First-principles data

Task: estimate the r2SCAN + Boltzmann transport with a constant mean free path result for dibarium nitride (Ba2N) (R-3m) (geometry optimized at the r²SCAN level) (remark: not checked against measurements; without dispersion, so weakly bound layers or chains may lie too far apart).
Answer: three-axis-averaged transverse orbital Δρ/ρ(0) at Bℓ = 100 T nm (ℓ the mean free path) 0.65 %, three-axis-averaged transverse orbital Δρ/ρ(0) at Bℓ = 1000 T nm (ℓ the mean free path) 32 %, longitudinal orbital magnetoresistance Δρ/ρ at Bℓ = 100 T nm, averaged over three axes 0.47 % and longitudinal orbital magnetoresistance Δρ/ρ at Bℓ = 1000 T nm, averaged over three axes 20 %